First-principles data

Within PBE+D3(BJ), NbSnS2Se2 [P2/m] (remark: doubtful: the cell's symmetry or starting geometry may have kept it from a lower structure) is found to have a density of states within about 0.2 eV of the Fermi level of 0.461 states/eV per atom.

Within DFT-PBE, Ni<sub>3</sub>Pt<sub>2</sub> [C2/m, #12] is found to have a density of states within about 0.2 eV of the Fermi level of 1.506 states/eV per atom, a spin polarisation near the Fermi level of -68.32 % and a largest spin moment on one atom of 0.744 μB.

Within DFT-PBE, the (10-10) hexagonal palladium silicide surface (5.6 Å film) is found to have a density of states within about 0.2 eV of the Fermi level of 0.287 states/eV per atom.

Within DFT-PBE, a (001) film of iron (about 7 Å thick, with Ti for the outermost Fe) is found to have a density of states within about 0.2 eV of the Fermi level of 1.156 states/eV per atom, a spin polarisation near the Fermi level of 14.39 % and a largest spin moment on one atom of 2.748 μB.

Within DFT-PBEsol, the (001) B32 sodium thallide surface (5.6 Å film) (remark: doubtful) is found to have a density of states within about 0.2 eV of the Fermi level of 0.754 states/eV per atom.

The (001) surface of CoS2 [Pa-3] (8.1 Å film) was studied in DFT-PBE, where its density of states within about 0.2 eV of the Fermi level equals 0.466 states/eV per atom, its spin polarisation near the Fermi level equals -12.84 % and its largest spin moment on one atom equals 0.392 μB.

The (11-20) surface of CrNbC2 [P-6m2] (4.4 Å film) was studied in DFT-PBE (remark: doubtful), where its density of states within about 0.2 eV of the Fermi level equals 1.172 states/eV per atom.

zirconium monosilicide [P6<sub>3</sub>/mmc, #194] was studied in DFT-r2SCAN (remark: doubtful), where its density of states within about 0.2 eV of the Fermi level equals 0.292 states/eV per atom.

A (11-20) film of hafnium diboride (about 8 Å thick, with Mg for the outermost Hf) was studied in rev-vdW-DF2, where its density of states within about 0.2 eV of the Fermi level equals 0.238 states/eV per atom.

GaMoSi [P3<sub>2</sub>12, #153] was studied in DFT-PBE, where its density of states within about 0.2 eV of the Fermi level equals 0.514 states/eV per atom, its shear modulus (Hill average) equals 122.2 GPa, its Young's modulus (Hill average) equals 297.9 GPa, its elastic constant C11 equals 335.3 GPa, its elastic constant C12 equals 78.84 GPa and its elastic constant C13 equals 89.06 GPa.

the (010) PtRu<sub>5</sub> surface [Pmmn, #59] (6.4 Å film) was studied in DFT-r2SCAN, where its density of states within about 0.2 eV of the Fermi level equals 1.149 states/eV per atom.

Within DFT-PBEsol, the (010) PdPtSi<sub>2</sub> surface [P2<sub>1</sub>/m, #11] (3.6 Å film) is found to have a density of states within about 0.2 eV of the Fermi level of 0.628 states/eV per atom.

Within DFT-PBE, the (110) GeSiW surface [I4mm, #107] (9.2 Å film) is found to have a density of states within about 0.2 eV of the Fermi level of 0.591 states/eV per atom.

A (001) film of Cu<sub>4</sub>Pt (about 13 Å thick ({110} on the underlying cubic axes)) was studied in WC, where its density of states within about 0.2 eV of the Fermi level equals 0.369 states/eV per atom.

Within DFT (LDA), a sheet of BrPV [P6<sub>3</sub>mc, #186] (3 layers) is found to have a density of states within about 0.2 eV of the Fermi level of 0.972 states/eV per atom, a spin polarisation near the Fermi level of -11.65 % and a largest spin moment on one atom of 0.291 μB.

Within DFT-PBEsol, the (111) cerium hexaboride surface [Pm-3m, #221] (7.1 Å film) (remark: doubtful) is found to have a density of states within about 0.2 eV of the Fermi level of 0.681 states/eV per atom and a spin polarisation near the Fermi level of 62.66 %.